According to LDA, InS (space group P63/mmc) has a me* of 0.11 m_0. When InS (orthorhombic, Pnnm) is measured, the electron mass is 0.4 m_e.
At the PBE level, lithium tellurite (space group Cc) (+1% equibiaxial strain in (100), other strain components zero) shows a me* of 0.93 m_0.
At the PET-OMat-S (machine-learned potential) level, Sn3SiC4 (space group P-43m) (+2.4% equibiaxial strain in (001), other strain components zero) shows a strain energy Es of 16.50 meV atom⁻¹ and a mean in-plane stress σ∥ (positive = tensile) of 7.081 GPa.
At the PBEsol+D3(BJ) level, AuSbPCl (space group P3m1) shows a computed Eg of 0.00 eV.